{"compound": "(112) LaPt2Al2 surface", "space_group": "I4/mmm", "method": "r2SCAN meta-GGA", "surface energy [J/m²]": 1.3}
{"compound": "(110) La2Pd2Al surface", "space_group": "C2/c", "method": "r2SCAN meta-GGA", "surface energy [J/m²]": 1.0}
{"compound": "(11-20) Ba3MgTa2O9 surface", "space_group": "P63/mmc", "method": "r2SCAN meta-GGA", "surface energy [J/m²]": 1.0}
{"compound": "Mg3Cu3Ga8", "space_group": "Immm", "system": "(001) surface", "method": "r2SCAN meta-GGA", "surface energy [J/m²]": 0.8}
{"compound": "(101) SnBi surface", "space_group": "I-4m2", "method": "RPBE", "remark": "perhaps lowered by a distortion", "surface energy [J/m²]": 0.2}
{"compound": "(001) chalcopyrite-type ZnSnSb2 surface", "method": "r2SCAN meta-GGA", "surface energy [J/m²]": 0.6}
{"compound": "Al5Si", "space_group": "Cmmm", "system": "(110) surface", "method": "r2SCAN meta-GGA", "surface energy [J/m²]": 0.9}
{"compound": "(01-1) MoIn3Al8Sb12 surface", "space_group": "P1", "method": "r2SCAN+rVV10", "surface energy [J/m²]": 0.8}